First-principles data

Calculations on GaHfN₂ (space group P3m1) with r²SCAN+rVV10 yield a bulk modulus K of 189 GPa. Calculations on Mn₃NbO₈ (space group P1) with HSE06 (remark: the magnetic order is undecided) yield a largest local moment of 3.27 μ_B, a saturation magnetic polarisation Js of 0.20 T and an energy gain of the FM state over the most stable alternative spin configuration of -12 meV per magnetic atom.